{"compound": "Cu2ZrF8", "space_group": "I222", "system": "(013) surface, ending in F over F and F, from the bulk band edges", "method": "r²SCAN", "ionization potential (IP) [eV]": 8.74}